r²SCAN+U, scaled to measurement gives CaHPO4 (space group Cc) a Mn²⁺ luminescence energy from r2SCAN+U of 2.44 eV.

r²SCAN gives Sc$_2$Hf$_4$Si$_3$ (space group I4/mcm, no. 140) a maximum local moment m$_{max}$ of 0.13 μB, a magnetization of 0.04 T, a magnitude of the spin polarisation of the Fermi-level density of states of 8 % and an energy change from FM to the most stable non-FM ordering of 3 meV per magnetic atom.

r²SCAN predicts that LiPN$_2$ (space group Pna2$_1$, no. 33) has a net magnetization of 0.00 μ_B/atom.

r²SCAN predicts that MgAl$_2$S$_4$ (space group R$\bar{3}$m, no. 166) has a heat of formation of -1.37 eV per atom.